Calculated properties

compound, space group, functional, result
PtZn₂, Cmcm, r²SCAN, absorption of a small sphere in water (400 to 700 nm) 21 μm²/μm³; absorption of a small sphere in water (700 to 1350 nm) 4.3 μm²/μm³
YMgIn, P6₃/mmc, r²SCAN, mean Bader charge (Y) 1.42 e; mean Bader charge (Mg) 1.33 e; mean Bader charge (In) -2.75 e
LiSr₂Fe₂N₃, C2/c, r²SCAN shifted to the HSE06 gap, computed onset above band gap 0.24 eV; onset of direct absorption at 10 per μm 2.05 eV; direct absorption at 589 nm 11 per μm; efficiency of an ideal solar cell 0.5 μm thick by direct absorption 24.4 %
SrIn2F8, C2/m, r²SCAN, "electrons per atom (filled shells, In 5s) 0.4; band centre from the valence band top (filled shells, In 5s) -4.42 eV; electrons per atom (filled shells, In 5p) 0.5; band centre from the valence band top (filled shells, In 5p) -2.85 eV; electrons per atom (filled shells, F 2p) 5.7; band centre from the valence band top (filled shells, F 2p) -1.62 eV"
CsSbH₂Cl₈, P1̄, r²SCAN+rVV10, elastic constant (C44) 9.6 GPa; elastic constant (C55) 5.9 GPa; elastic constant (C66) 6.0 GPa; elastic constant (C14) 1.5 GPa; elastic constant (C15) 1.7 GPa; elastic constant (C16) 0.7 GPa
Ru₃Ir₅, I4̄m2, r²SCAN, computed band gap 0.00 eV
Ag2Au2In, C2/m, r²SCAN, plasma frequency 7.24 eV; rms Fermi velocity 11.7 ×10⁵ m/s; resistivity times mean free path 11.4 ×10⁻¹⁶ Ω m²; lowest plasma frequency 6.65 eV; highest plasma frequency 7.75 eV; resistivity times mean free path along best axis 10.1 ×10⁻¹⁶ Ω m²
C34H28CoN4O10, P-1, r²SCAN+rVV10, site moments (Co) 2.59 μB
Ca₃Al₃P, P2₁/m, r²SCAN, "electrons per atom (filled shells, Al 3p) 2.5; electrons per atom (filled shells, P 3p) 4.9; band centre from the Fermi level (filled shells, P 3p) -2.44 eV"
BaHgIn₃, I4mm, r²SCAN, plasma frequency 5.03 eV; rms Fermi velocity 8.77 ×10⁵ m/s; resistivity times mean free path 17.8 ×10⁻¹⁶ Ω m²; lowest plasma frequency 3.95 eV; highest plasma frequency 5.49 eV; resistivity times mean free path along best axis 15.0 ×10⁻¹⁶ Ω m²
LiMn₄O₈, P2₁2₁2₁, r²SCAN+U, Curie Weiss temperature 32 K
AuAsTe, P-1, r²SCAN+rVV10, colour CIELAB (L*) 74; colour CIELAB (a*) 2; colour CIELAB (b*) -1; colour CIELAB (C*) 2
Hf₃ZrN₂, P3̄m1, r²SCAN, interband ε2 (3 eV) 10; interband ε2 (5 eV) 7.1
ScMg₃Zn₄, I4/mmm, r²SCAN, reflectance (450 nm) 61 %; reflectance (550 nm) 67 %; reflectance (633 nm) 71 %; reflectance (650 nm) 71 %
orthorhombic lanthanum indium oxide, Pnma, r²SCAN, quadrupole coupling size (In) 38.5 MHz; highest NQR line (In) 6.06 MHz
CaCo6Ga6, Immm, r²SCAN, states at the Fermi level per eV per atom of its element (Ca 3d) 0.24; states at the Fermi level per eV per atom of its element (Co 3d) 0.56; states at the Fermi level per eV per atom of its element (Ga 4s) 0.029; states at the Fermi level per eV per atom of its element (Ga 4p) 0.24